Computed values

OH-terminated amorphous SiO<sub>2</sub> (4.1 OH nm⁻²), band of the N-C stretch of CH2 bonded to C and N (mixed with the N-C stretch of CH3 bonded to N; 2 modes per cell) at the reacting site after the step O-H* + O-Hf(NEtMe)3* → (O)2Hf(NEtMe)2* + HNEtMe (earlier: Hf(NEtMe)4 binds at O-H and loses NEtMe as HNEtMe), cell area 1.5 nm² | DFT (PBEsol) (remark: one small patch, and a learned potential made the glass; the product may have lower forms) | average length of the stretching bonds: 1.454 Å